Computed values

1. NaInTe2 (101) surface (I4/mcm), slab thickness = 8.1 Å: MACE-MPA-0 (machine-learned potential) surface energy per unit area 0.32 J/m2